Simulation summary

## GeSiCSn [Pmm2], (100) face, 9.0 Å thick film
PET-MAD-S 1.6 (machine-learned potential) results
surface energy σ: 1.0 J m-2

## TaPd2 [Immm], Pt substituting for Pd, 1 in 18
optPBE-vdW results
remark: doubtful: it includes the strain energy of another functional's geometry
substitutional energy: -0.5 eV

## SrPtZn [P4/nmm], (100) face, 8.7 Å thick film
DFT (r2SCAN) results
work function Φ: 3.2 eV

## AuCuIn [I4/mmm], (001) surface, 6.8 Å film
vdW-DF-cx results
calculated band-gap energy: 0.0 eV

## TaRu3, (0001) thin film, ~9 Å thick, outermost Ru replaced by Al
DFT (LDA) results
density of states N(E) averaged over approximately E_F ± 0.2 eV: 0.823 states/eV per atom

## Ti3Al [P63/mmc], Cd substituting for Ti, 1 in 18
hybrid DFT (HSE06) results
remark: doubtful: it includes the strain energy of another functional's geometry
substitutional energy: 0.9 eV

## NiVO4 [C2/m], (001) face, 18.0 Å thick film
DFT (PBEsol) results
remark: doubtful
surface energy σ: 0.5 J m-2

## dititanium carbide [I41/amd], vanadium atom occupying a titanium lattice site, 1 out of 16
DFT (r2SCAN) results
substitutional energy: 0.5 eV

## B2 rhodium aluminide [Pm-3m]
DFT (PBEsol) results
mean atomic volume: 13 Å3/atom

## Hg5SeTe4 [Cm], (010) surface, 4.6 Å film
DFT (PBEsol) results
surface energy σ: 0.1 J m-2

## Hf2Pt3S7Se3 [Cm], freestanding sheet, 1-layer
r²SCAN+rVV10 results
electron affinity: 4.8 eV

## IrPdSi [F-43m], neutral iridium-on-silicon antisite defect (Ir_Si), supercell size: 48 atoms, reference: pure elements
MACE-MPA-0 (machine-learned potential) results
defect formation energy: 4.0 eV

## δ-tungsten mononitride, boron atom occupying a nitrogen lattice site (B_N), with 3.7% boron
hybrid DFT (HSE06) results
density of states N(E) averaged over approximately E_F ± 0.4 eV: 0.391 states/eV per atom

## TaNiCuZn [F-43m], cobalt atom occupying a zinc lattice site (Co_Zn), 1 out of 8
DFT (PBEsol) results
density of states N(E) averaged over approximately E_F ± 0.4 eV: 0.548 states/eV per atom
DOS spin polarization near E_F: -3.09 %
M_tot per cell: 1.066 μ_B
largest single-site spin moment (m_max): 1.175 μ_B

## BiAs2SbSe2Te4 [Pm]
LAK results
calculated band-gap energy: 0.4 eV

## Sc6Ge2PTe3 [C2/m], (010) face, 17.7 Å thick film
hybrid DFT (HSE06) results
work function Φ: 3.9 eV

## La2Sc3 [R-3m], Lu substituting for Sc (next to 3 La and 9 Sc), 1 in 21
hybrid DFT (HSE06) results
density of states N(E) averaged over approximately E_F ± 0.4 eV: 1.028 states/eV per atom

## YSc5Ga2N8 [Cm], neutral N vacancy (site 8 of 8), 48-atom cell, from the pure elements
r²SCAN+D3(BJ)+SOC results
defect formation energy: 4.4 eV

## Al3As2Sb [Pmn21]
sX-LDA results
average electron effective mass: 0.33 m0

## Ti8MoSi3C3 [Cm], intermediate pair
DFT (PBEsol) results
density of states N(E) averaged over approximately E_F ± 0.4 eV: 0.541 states/eV per atom

## ScAl2 [P63/mmc]
DFT (PBEsol) results
density of states N(E) averaged over approximately E_F ± 0.4 eV: 0.597 states/eV per atom

## Ti3InN2 [P63/mmc], neutral In vacancy, 48-atom cell, from the pure elements
r²SCAN+D3(BJ) results
defect formation energy: 2.4 eV

## CsVCl6 [F-43m], (110) surface, 7.1 Å film
hybrid DFT (HSE06) results
calculated band-gap energy: 2.2 eV

## CaAg2SiS4 [I222]
DFT (PBEsol) results
average electron effective mass: 0.27 m0